Relaxed structures from a DFT study of Nb on Si's site at the Frank partial of interstitial type in Si (Fd-3m)

They can include metastable forms and reference structures, such as a clean host or a free molecule. Learned potentials proposed many of the starting structures, and made any amorphous part.

The defect in the dipole's cell (NbSi623, net moment 1 μB), relaxed in r2SCAN:
624
Lattice="20.0514 -20.3168 -0.0005 20.2121 20.3168 -0.0013 0 0 15.3992" pbc="T T T"
Si 25.357 -12.399 0.018
Si 18.649 -9.761 0.019
Si 14.128 -9.148 0.007
Si 20.897 -9.016 0.036
Si 14.142 -6.76 0.043
Si 25.569 6.8 0.033
Si 18.801 9.019 0.035
Si 25.583 9.192 0
Si 21.049 9.772 0.014
Si 14.335 12.395 0.021
Si 25.372 -10.057 0.052
Si 27.657 -9.533 0.093
Si 27.652 -7.152 0.104
Si 20.923 -6.667 0.07
Si 29.915 -6.575 0.113
Si 23.202 -5.987 0.086
Si 16.377 -5.893 0.064
Si 23.25 -3.616 0.116
Si 16.392 -3.514 0.111
Si 25.535 -2.926 0.13
Si 11.803 -2.809 0.119
Si 18.671 -2.737 0.117
Si 25.676 -0.522 0.136
Si 21.054 2.749 0.111
Si 27.989 3.013 0.059
Si 23.334 3.53 0.097
Si 16.459 3.601 0.13
Si 23.339 5.913 0.054
Si 16.501 5.977 0.092
Si 9.779 6.556 0.126
Si 18.78 6.668 0.07
Si 12.044 7.135 0.112
Si 12.04 9.516 0.094
Si 14.323 10.052 0.055
Si 29.934 -4.181 0.157
Si 18.729 -0.365 0.178
Si 21.01 0.376 0.17
Si 14.171 2.892 0.16
Si 9.759 4.16 0.173
Si 14.181 0.472 0.273
Si 11.918 -0.295 0.425
Nb 28.135 0.406 0.452
Si 8.295 -1.335 1.477
Si 6.006 -1.133 1.605
Si 33.65 1.158 1.649
Si 31.351 1.389 1.599
Si 33.699 -1.108 1.683
Si 5.946 1.127 1.661
Si 3.835 1.955 1.749
Si 22.077 18.352 1.742
Si 19.732 -19.146 1.765
Si 17.555 -15.995 1.849
Si 6.384 -4.76 1.845
Si 8.503 -3.629 1.843
Si 35.816 -1.939 1.754
Si 37.795 1.98 1.753
Si 22.126 16.011 1.841
Si 19.928 19.159 1.764
Si 24.115 -16.063 1.875
Si 19.751 -15.205 1.864
Si 26.442 -13.256 1.942
Si 13.088 -13.189 1.879
Si 19.753 -12.873 1.903
Si 15.271 -12.222 1.898
Si 21.988 -12.148 1.921
Si 15.279 -9.865 1.93
Si 10.813 -9.56 1.898
Si 17.508 -9.013 1.948
Si 10.858 -7.183 1.892
Si 33.326 -4.738 1.91
Si 35.618 -4.243 1.878
Si 31.195 3.699 1.86
Si 6.361 4.736 1.9
Si 33.318 4.802 1.857
Si 28.847 7.24 1.895
Si 22.199 9.032 1.941
Si 28.888 9.614 1.899
Si 24.424 9.898 1.922
Si 17.705 12.153 1.92
Si 24.431 12.254 1.888
Si 19.938 12.884 1.899
Si 26.614 13.232 1.869
Si 13.251 13.253 1.947
Si 19.932 15.216 1.86
Si 28.741 -10.448 2.023
Si 22.011 -9.813 1.958
Si 24.287 -9.189 1.979
Si 31.002 -7.504 2.028
Si 24.312 -6.827 2.01
Si 17.527 -6.651 1.985
Si 26.593 -6.211 2.033
Si 12.982 -6.025 1.972
Si 19.791 -5.878 1.999
Si 12.972 -3.59 2.034
Si 19.831 -3.513 2.035
Si 22.124 -2.785 2.042
Si 15.235 -2.734 2.043
Si 24.514 2.745 2.011
Si 19.898 3.528 2.032
Si 26.758 3.649 2.002
Si 19.924 5.892 1.996
Si 26.725 6.08 1.971
Si 13.111 6.202 2.04
Si 22.187 6.669 1.975
Si 15.392 6.823 2.013
Si 8.695 7.49 2.036
Si 15.412 9.186 1.981
Si 17.687 9.817 1.957
Si 10.957 10.435 2.021
Si 26.632 -3.807 2.06
Si 28.921 -3.214 2.145
Si 22.203 -0.407 2.074
Si 24.512 0.337 2.068
Si 17.584 0.421 2.109
Si 17.607 2.797 2.055
Si 10.794 3.153 2.132
Si 13.074 3.796 2.075
Si 15.315 -0.34 2.168
Si 10.875 0.717 2.425
Si 28.996 -0.81 2.541
Si 8.821 -0.066 3.34
Si 30.948 0.065 3.478
Si 5.026 -1.922 3.552
Si 7.144 1.596 3.582
Si 34.644 1.944 3.59
Si 20.745 -18.344 3.695
Si 32.605 -1.595 3.655
Si 2.87 -1.156 3.658
Si 36.824 -1.143 3.682
Si 2.833 1.156 3.674
Si 36.798 1.171 3.672
Si 18.913 18.356 3.692
Si 20.827 -16.002 3.785
Si 23.045 -15.266 3.803
Si 16.469 -15.225 3.782
Si 23.078 -12.952 3.843
Si 16.434 -12.902 3.818
Si 18.647 -12.097 3.832
Si 11.959 -10.221 3.824
Si 9.709 -6.53 3.807
Si 5.178 -4.211 3.761
Si 9.728 -4.142 3.792
Si 32.256 -3.878 3.837
Si 7.444 3.88 3.822
Si 29.972 4.192 3.804
Si 34.514 4.237 3.774
Si 29.992 6.58 3.814
Si 32.128 7.733 3.807
Si 27.741 10.267 3.823
Si 21.051 12.113 3.826
Si 27.784 12.629 3.801
Si 23.261 12.926 3.809
Si 16.614 12.958 3.842
Si 23.222 15.247 3.771
Si 16.641 15.272 3.803
Si 18.856 16.013 3.781
Si 25.358 -12.398 3.868
Si 25.374 -10.055 3.902
Si 18.653 -9.756 3.869
Si 27.659 -9.528 3.944
Si 14.121 -9.158 3.858
Si 20.902 -9.009 3.886
Si 14.14 -6.766 3.893
Si 20.93 -6.658 3.92
Si 23.21 -5.971 3.936
Si 16.376 -5.895 3.913
Si 27.914 2.838 3.944
Si 23.344 3.524 3.932
Si 23.341 5.91 3.9
Si 16.501 5.977 3.94
Si 18.78 6.668 3.917
Si 25.566 6.809 3.888
Si 18.801 9.019 3.883
Si 25.58 9.198 3.854
Si 12.041 9.517 3.944
Si 21.049 9.772 3.862
Si 14.324 10.05 3.904
Si 14.337 12.394 3.871
Si 27.66 -7.147 3.956
Si 29.93 -6.586 3.98
Si 29.95 -4.2 4.033
Si 23.26 -3.593 3.968
Si 16.392 -3.515 3.959
Si 25.547 -2.884 3.989
Si 11.802 -2.809 3.969
Si 18.674 -2.737 3.962
Si 18.744 -0.365 4.015
Si 21.033 0.375 3.995
Si 21.061 2.749 3.954
Si 14.171 2.891 4.008
Si 16.459 3.601 3.977
Si 9.758 4.16 4.023
Si 9.779 6.556 3.976
Si 12.044 7.136 3.961
Si 25.566 -0.459 4.072
Si 14.179 0.471 4.119
Si 11.917 -0.295 4.273
Si 27.83 0.304 4.266
Si 8.29 -1.334 5.327
Si 31.424 1.362 5.42
Si 6.001 -1.133 5.456
Si 5.941 1.127 5.513
Si 33.704 1.15 5.513
Si 19.733 -19.146 5.619
Si 35.874 -1.952 5.631
Si 33.778 -1.112 5.582
Si 3.828 1.954 5.603
Si 37.799 1.981 5.61
Si 22.074 18.354 5.592
Si 19.925 19.159 5.616
Si 24.114 -16.064 5.725
Si 17.559 -15.994 5.702
Si 19.754 -15.204 5.716
Si 13.085 -13.199 5.729
Si 15.268 -12.226 5.747
Si 10.811 -9.565 5.747
Si 10.858 -7.187 5.741
Si 6.382 -4.758 5.696
Si 35.63 -4.251 5.731
Si 8.502 -3.628 5.693
Si 31.195 3.665 5.704
Si 6.359 4.736 5.75
Si 33.312 4.792 5.707
Si 28.841 7.228 5.745
Si 28.888 9.605 5.745
Si 24.428 12.258 5.739
Si 19.938 12.884 5.748
Si 26.611 13.234 5.721
Si 19.933 15.216 5.71
Si 22.125 16.013 5.69
Si 26.442 -13.257 5.792
Si 19.755 -12.873 5.753
Si 21.99 -12.146 5.771
Si 15.277 -9.869 5.78
Si 22.013 -9.811 5.808
Si 24.289 -9.185 5.828
Si 17.505 -9.016 5.797
Si 17.524 -6.654 5.834
Si 12.981 -6.027 5.821
Si 19.787 -5.881 5.848
Si 33.337 -4.741 5.758
Si 19.923 5.891 5.843
Si 26.724 6.056 5.811
Si 22.185 6.668 5.821
Si 22.197 9.032 5.789
Si 15.413 9.185 5.83
Si 17.687 9.817 5.806
Si 24.421 9.902 5.773
Si 17.705 12.153 5.769
Si 13.257 13.25 5.799
Si 28.743 -10.449 5.872
Si 31.009 -7.514 5.887
Si 24.313 -6.821 5.858
Si 26.594 -6.204 5.88
Si 26.632 -3.795 5.908
Si 12.972 -3.591 5.882
Si 19.822 -3.517 5.884
Si 22.111 -2.787 5.894
Si 15.235 -2.735 5.891
Si 22.148 -0.41 5.941
Si 17.587 0.42 5.947
Si 24.482 2.749 5.874
Si 17.607 2.797 5.901
Si 19.896 3.527 5.875
Si 26.739 3.613 5.862
Si 13.075 3.794 5.924
Si 13.113 6.2 5.888
Si 15.393 6.822 5.863
Si 8.695 7.489 5.886
Si 10.96 10.428 5.876
Si 28.909 -3.151 5.969
Si 15.316 -0.341 6.012
Si 24.419 0.351 5.971
Si 10.795 3.152 5.981
Si 28.831 -0.705 6.277
Si 10.877 0.716 6.274
Si 8.823 -0.065 7.188
Si 30.86 0.07 7.253
Si 5.02 -1.919 7.404
Si 7.146 1.596 7.43
Si 32.54 -1.589 7.476
Si 2.861 -1.157 7.513
Si 2.825 1.155 7.529
Si 36.807 1.171 7.536
Si 34.657 1.944 7.459
Si 20.736 -18.345 7.555
Si 20.826 -16.003 7.637
Si 16.467 -15.225 7.633
Si 5.176 -4.208 7.611
Si 9.728 -4.143 7.64
Si 36.852 -1.142 7.557
Si 29.968 4.176 7.646
Si 34.511 4.237 7.626
Si 27.784 12.624 7.648
Si 23.22 15.251 7.622
Si 18.86 16.011 7.634
Si 18.933 18.354 7.558
Si 23.044 -15.266 7.654
Si 23.077 -12.953 7.693
Si 16.433 -12.903 7.668
Si 25.357 -12.398 7.717
Si 18.645 -12.098 7.682
Si 11.958 -10.225 7.672
Si 18.651 -9.758 7.719
Si 14.119 -9.161 7.707
Si 20.9 -9.011 7.735
Si 14.137 -6.769 7.742
Si 9.709 -6.532 7.655
Si 32.253 -3.879 7.676
Si 7.444 3.879 7.671
Si 29.99 6.568 7.658
Si 25.564 6.797 7.73
Si 32.125 7.727 7.654
Si 18.8 9.019 7.733
Si 25.58 9.191 7.698
Si 21.048 9.771 7.712
Si 27.74 10.261 7.669
Si 21.049 12.113 7.677
Si 14.342 12.391 7.722
Si 23.258 12.931 7.659
Si 16.618 12.954 7.695
Si 16.647 15.268 7.658
Si 25.374 -10.055 7.75
Si 27.659 -9.528 7.791
Si 27.657 -7.146 7.801
Si 20.926 -6.66 7.769
Si 29.921 -6.567 7.817
Si 23.205 -5.973 7.785
Si 16.372 -5.898 7.762
Si 23.247 -3.597 7.818
Si 16.387 -3.518 7.809
Si 25.533 -2.888 7.838
Si 11.803 -2.81 7.818
Si 18.666 -2.739 7.812
Si 21.042 2.75 7.807
Si 27.898 2.835 7.804
Si 23.319 3.533 7.791
Si 16.461 3.6 7.826
Si 23.332 5.914 7.752
Si 16.501 5.976 7.79
Si 9.779 6.553 7.825
Si 18.779 6.667 7.767
Si 12.046 7.13 7.811
Si 12.044 9.508 7.793
Si 14.326 10.048 7.755
Si 29.94 -4.168 7.855
Si 25.523 -0.463 7.936
Si 18.715 -0.366 7.868
Si 20.987 0.377 7.852
Si 14.173 2.891 7.857
Si 9.759 4.158 7.872
Si 14.184 0.471 7.967
Si 11.92 -0.296 8.121
Si 27.779 0.312 8.105
Si 8.294 -1.334 9.174
Si 31.366 1.348 9.241
Si 6.005 -1.133 9.304
Si 33.721 -1.115 9.414
Si 5.945 1.127 9.362
Si 33.654 1.147 9.35
Si 19.723 -19.147 9.483
Si 6.383 -4.757 9.543
Si 8.503 -3.628 9.541
Si 35.831 -1.946 9.473
Si 3.833 1.954 9.451
Si 37.784 1.978 9.481
Si 31.187 3.655 9.549
Si 22.125 16.012 9.544
Si 22.073 18.353 9.455
Si 19.924 19.159 9.486
Si 24.115 -16.064 9.575
Si 17.556 -15.996 9.554
Si 19.751 -15.206 9.566
Si 26.442 -13.257 9.641
Si 13.081 -13.203 9.577
Si 19.752 -12.875 9.603
Si 15.264 -12.229 9.595
Si 21.987 -12.149 9.62
Si 15.274 -9.872 9.629
Si 10.811 -9.566 9.595
Si 17.503 -9.018 9.646
Si 10.857 -7.188 9.589
Si 33.334 -4.74 9.601
Si 35.626 -4.249 9.578
Si 6.36 4.735 9.599
Si 33.305 4.787 9.556
Si 28.841 7.221 9.591
Si 22.196 9.033 9.64
Si 28.888 9.601 9.592
Si 24.419 9.904 9.615
Si 17.706 12.152 9.624
Si 24.428 12.259 9.584
Si 19.939 12.884 9.601
Si 26.611 13.235 9.566
Si 13.255 13.25 9.645
Si 19.933 15.215 9.564
Si 28.742 -10.452 9.719
Si 22.01 -9.814 9.657
Si 24.285 -9.19 9.677
Si 31.007 -7.516 9.718
Si 24.307 -6.827 9.706
Si 17.521 -6.657 9.684
Si 26.587 -6.214 9.727
Si 12.981 -6.028 9.671
Si 19.783 -5.884 9.697
Si 12.971 -3.592 9.733
Si 19.814 -3.521 9.734
Si 22.1 -2.791 9.744
Si 15.233 -2.736 9.742
Si 24.465 2.752 9.725
Si 19.893 3.528 9.733
Si 26.721 3.623 9.71
Si 19.921 5.893 9.695
Si 26.717 6.063 9.659
Si 13.113 6.199 9.74
Si 22.182 6.67 9.675
Si 15.393 6.821 9.714
Si 8.695 7.487 9.734
Si 15.414 9.185 9.682
Si 17.688 9.816 9.658
Si 10.959 10.426 9.717
Si 26.62 -3.807 9.752
Si 28.896 -3.164 9.804
Si 22.108 -0.414 9.786
Si 17.579 0.421 9.806
Si 24.36 0.353 9.811
Si 17.604 2.797 9.755
Si 10.795 3.152 9.831
Si 13.076 3.793 9.775
Si 15.311 -0.341 9.867
Si 28.811 -0.718 10.084
Si 10.88 0.716 10.123
Si 8.825 -0.066 11.037
Si 30.817 0.069 11.103
Si 5.032 -1.923 11.253
Si 32.504 -1.588 11.327
Si 7.149 1.596 11.28
Si 34.584 1.929 11.322
Si 20.748 -18.344 11.403
Si 2.877 -1.156 11.363
Si 36.798 -1.145 11.412
Si 2.835 1.155 11.378
Si 36.752 1.169 11.393
Si 18.894 18.357 11.412
Si 20.828 -16.002 11.486
Si 23.045 -15.267 11.503
Si 16.459 -15.231 11.482
Si 23.076 -12.954 11.542
Si 16.428 -12.908 11.517
Si 18.641 -12.102 11.531
Si 11.958 -10.223 11.521
Si 9.709 -6.53 11.503
Si 5.179 -4.211 11.462
Si 9.728 -4.141 11.489
Si 32.25 -3.884 11.521
Si 7.445 3.88 11.521
Si 29.967 4.171 11.493
Si 34.501 4.228 11.475
Si 29.992 6.567 11.507
Si 32.125 7.729 11.502
Si 25.576 9.204 11.541
Si 27.74 10.267 11.513
Si 21.051 12.112 11.528
Si 27.784 12.629 11.494
Si 23.262 12.925 11.51
Si 16.613 12.957 11.546
Si 23.223 15.246 11.472
Si 16.639 15.272 11.509
Si 18.853 16.012 11.485
Si 25.356 -12.401 11.567
Si 25.371 -10.06 11.599
Si 18.648 -9.762 11.568
Si 27.657 -9.538 11.639
Si 14.119 -9.16 11.556
Si 20.897 -9.015 11.584
Si 27.653 -7.16 11.645
Si 14.137 -6.768 11.592
Si 20.921 -6.665 11.619
Si 23.199 -5.981 11.633
Si 16.372 -5.898 11.613
Si 27.878 2.851 11.647
Si 23.333 5.916 11.604
Si 16.501 5.976 11.642
Si 18.779 6.667 11.62
Si 25.557 6.818 11.571
Si 18.801 9.018 11.585
Si 12.041 9.515 11.643
Si 21.049 9.771 11.564
Si 14.324 10.051 11.605
Si 14.336 12.395 11.573
Si 29.92 -6.599 11.652
Si 29.944 -4.215 11.663
Si 23.237 -3.606 11.666
Si 16.387 -3.518 11.66
Si 25.521 -2.903 11.681
Si 11.803 -2.809 11.668
Si 18.666 -2.739 11.665
Si 18.716 -0.366 11.725
Si 20.991 0.377 11.717
Si 21.047 2.75 11.662
Si 14.172 2.891 11.709
Si 23.327 3.531 11.654
Si 16.459 3.601 11.679
Si 9.76 4.159 11.722
Si 9.779 6.555 11.675
Si 12.045 7.134 11.661
Si 25.455 -0.48 11.753
Si 27.682 0.32 11.849
Si 14.182 0.471 11.821
Si 11.919 -0.295 11.973
Si 8.298 -1.335 13.026
Si 6.01 -1.134 13.155
Si 5.95 1.127 13.212
Si 33.569 1.142 13.226
Si 31.255 1.299 13.157
Si 19.726 -19.147 13.32
Si 35.773 -1.936 13.337
Si 33.642 -1.116 13.295
Si 3.839 1.955 13.3
Si 37.787 1.978 13.311
Si 22.078 18.351 13.294
Si 19.929 19.159 13.318
Si 24.116 -16.063 13.425
Si 17.555 -15.996 13.4
Si 19.751 -15.205 13.414
Si 13.078 -13.206 13.424
Si 15.262 -12.231 13.444
Si 10.812 -9.559 13.443
Si 10.857 -7.183 13.438
Si 6.385 -4.761 13.395
Si 35.615 -4.245 13.43
Si 8.505 -3.629 13.392
Si 31.169 3.639 13.406
Si 6.361 4.736 13.449
Si 33.294 4.78 13.401
Si 28.846 7.241 13.435
Si 28.887 9.614 13.436
Si 24.431 12.254 13.438
Si 19.938 12.884 13.449
Si 26.614 13.231 13.418
Si 19.932 15.215 13.412
Si 22.125 16.01 13.392
Si 26.442 -13.257 13.491
Si 19.751 -12.875 13.452
Si 21.987 -12.15 13.47
Si 15.274 -9.872 13.478
Si 22.009 -9.815 13.507
Si 24.285 -9.194 13.526
Si 17.503 -9.019 13.496
Si 17.522 -6.656 13.534
Si 12.982 -6.025 13.52
Si 19.785 -5.884 13.548
Si 33.324 -4.736 13.456
Si 19.923 5.892 13.547
Si 26.715 6.092 13.492
Si 22.184 6.671 13.527
Si 22.198 9.033 13.491
Si 15.412 9.186 13.531
Si 17.687 9.817 13.507
Si 24.424 9.898 13.471
Si 17.705 12.153 13.472
Si 13.248 13.253 13.496
Si 28.741 -10.451 13.571
Si 31 -7.509 13.576
Si 24.304 -6.832 13.555
Si 26.589 -6.232 13.572
Si 26.614 -3.828 13.595
Si 12.972 -3.59 13.583
Si 19.82 -3.519 13.585
Si 28.921 -3.236 13.604
Si 22.108 -2.791 13.599
Si 15.234 -2.735 13.594
Si 22.136 -0.412 13.645
Si 24.493 2.745 13.582
Si 17.605 2.797 13.606
Si 19.894 3.528 13.585
Si 26.734 3.672 13.555
Si 13.075 3.795 13.625
Si 13.112 6.202 13.589
Si 15.392 6.823 13.564
Si 8.695 7.488 13.585
Si 10.956 10.431 13.571
Si 15.313 -0.34 13.719
Si 24.406 0.336 13.688
Si 17.582 0.421 13.662
Si 10.795 3.153 13.682
Si 28.528 -0.855 13.798
Si 10.879 0.717 13.975
Si 8.826 -0.066 14.889
Si 5.029 -1.923 15.101
Si 30.641 0.085 15.087
Si 7.151 1.596 15.131
Si 34.613 1.942 15.135
Si 20.747 -18.343 15.244
Si 32.4 -1.57 15.207
Si 2.872 -1.157 15.208
Si 36.825 -1.143 15.235
Si 2.834 1.155 15.223
Si 36.774 1.17 15.224
Si 18.914 18.355 15.244
Si 20.827 -16.002 15.334
Si 16.461 -15.227 15.329
Si 5.179 -4.211 15.31
Si 9.729 -4.143 15.34
Si 34.502 4.236 15.316
Si 30.013 4.297 15.348
Si 27.786 12.625 15.348
Si 23.223 15.246 15.321
Si 18.853 16.012 15.332
Si 23.045 -15.266 15.352
Si 23.077 -12.953 15.392
Si 16.428 -12.905 15.366
Si 18.642 -12.101 15.381
Si 11.968 -10.198 15.371
Si 9.71 -6.532 15.355
Si 32.243 -3.88 15.382
Si 7.445 3.88 15.371
Si 30.024 6.647 15.356
Si 32.15 7.766 15.353
Si 27.744 10.261 15.368
Si 21.051 12.113 15.377
Si 23.262 12.926 15.359
Si 16.613 12.959 15.393
Si 16.637 15.274 15.355
